First-principles data

Formula; Symmetry; Case; Method; Remark; Formation energy per atom [eV/atom]
PdZn3; I4/mmm, no. 139; -; r²SCAN+SOC; doubtful: it includes the strain energy of another functional's geometry; -0.37
BaMg6Ag3Au; P-6m2; -; PET-OMAD-S (machine-learned potential); -; -0.29
Mo2As3; C2/m, no. 12; -; MS-PBEl; doubtful: it includes the strain energy of another functional's geometry; -0.29
MoReS4; C2/m; sheet, 1 layer; rev-vdW-DF2; -; -0.70
Bi2SbAs5Te6; Pm, no. 6; -; MACE-MPA-0 (machine-learned potential); -; -0.05
Fe6Co2N; I4/mmm, no. 139; -; r2SCAN; -; -0.09
Sc6GeTe3S2; C2, no. 5; -; r2SCAN; -; -1.52
SrCa2Ga9; R-3m; -; PET-OMat-S (machine-learned potential); -; -0.36
Sn5Ge3Si4; P3m1; -; r2SCAN; -; 0.16
TiGeO4; C2/m; -; r²SCAN+D3(BJ); -; -2.55
AuAgBiSe3; P21/m; -; PBEsol; -; -0.13
BaMnP2S8; P-3, no. 147; -; LDA; doubtful: it includes the strain energy of another functional's geometry; -0.76
Ca2HgI4; R-3m, no. 166; sheet, 1 layer; LDA; doubtful: it includes the strain energy of another functional's geometry; -1.61
AlB6N4P3; R3m, no. 160; -; vdW-DF-C09; doubtful: it includes the strain energy of another functional's geometry; -0.68
La4Cd2Zn2Sb3PO4; Fmm2; -; MACE-MPA-0 (machine-learned potential); -; -1.82
NbSe3; P2_1/m, no. 11; -; r²SCAN+D3(BJ); -; -0.76